Computed values

## Y2AsSb in No. 164
PET-MAD-S 1.6 (machine-learned potential) results
transverse speed of sound in a polycrystal: 2.858 km/s
elastic Debye temperature: 311.2 K

## NbSe2 in P63/mmc, -3% biaxial strain in the (0001) plane
LDA results
density of states within about 0.4 eV of the Fermi level: 0.591 states/eV per atom